Simulation summary

According to DFT-HSE06, an As vacancy near the interface of pseudomorphic In0.5Ga0.5P on GaAs(001) (7.7 Å into the GaAs from interface 1, at a site bonded to 4 Ga) (remark: one site in one model) has an integrated spin density in charge state +2 of 1 Bohr magnetons, a shortest Ga···Ga separation across the vacancy, charge state +2 of 4.26 Å and a maximum Hirshfeld spin moment on a single atom (Ga), charge state +2 of 0.21 Bohr magnetons.
At the DFT-HSE06 level, an As vacancy near the interface of HfO2 on In-terminated InAs(001) (8.1 Å into the InAs from interface 1, the upper cation-terminated (001) face of InAs against HfO2, at a site bonded to 4 In) (remark: one site in one model) shows an integrated spin density in charge state +3 of 0.00 Bohr magnetons and a shortest In···In separation across the vacancy, charge state +3 of 5.24 Å.
At the DFT-HSE06 level, a nitrogen dangling bond with three Ga neighbours plus an added F atom, near the interface of SiO2 grown on the polar faces of GaN (1.0 Å from the SiO2/N-face GaN(000-1) interface (interface 2), on the GaN side) (remark: one site in one model) shows an integrated spin density in charge state 0 of 0.00 Bohr magnetons, a shortest bond distance from the F atom, to a neighbouring N, charge state 0 of 1.426 Å and an atomic charge of F in the intrinsic atomic orbital basis, charge state 0 of -0.18 e.
At the DFT-HSE06 level, a vacant O site near the interface of orthorhombic-phase HfO2(100) on amorphous SiO2 (5.7 Å from interface 1 in a-SiO2, coordinated by 2 Si) (remark: one site in one model) shows an integrated spin density in charge state 0 of 0.00 Bohr magnetons and a shortest Si···Si separation across the vacancy, charge state 0 of 2.38 Å.
At the DFT-HSE06 level, an O vacancy with added 2 F near the interface of amorphous La2O3 on amorphous SiO2 (0.5 Å into the amorphous La2O3 from interface 1) (remark: one site in one model) shows an integrated spin density in charge state 0 of 0.00 Bohr magnetons.
At the DFT-r2SCAN level, an interstitial Ca atom in Si-rich hydrogenated amorphous silicon nitride (a-SiN:H) containing 13 at.% H (net charge 0, mean of the cells) (remark: the glass is a bond-switching model; charge or spin leaves the guest in some cells) shows a N↑ − N↓ at the saddle point of migration of 0.0 Bohr magnetons, a dNN(Ca) at the migration transition state of 2.34 Å and a strain energy of the amorphous host at the migration saddle point of 4.08 eV.
According to DFT-HSE06, near-interface C_O plus H in an a-Al2O3/a-In3GaZn2O8 stack (5.3 angstroms inside the In3GaZn2O8 (amorphous) from interface 1) (remark: one site in one model; the passivant doesn't stay bonded at the defect; its depth differs with its charge) has an integrated spin density in charge state +7 of 0.00 Bohr magnetons.
According to DFT-HSE06, a vacant O site near the interface of orthorhombic-phase HfO2(100) on amorphous Al2O3 (site 2.8 Å deep in the orthorhombic HfO2 layer from interface 2, bound to 4 Hf atoms) (remark: one site in one model) has an integrated spin density in charge state -1 of 1 Bohr magnetons, a shortest Hf···Hf separation across the vacancy, charge state -1 of 3.12 Å and a maximum Hirshfeld spin moment on a single atom (Hf), charge state -1 of 0.23 Bohr magnetons.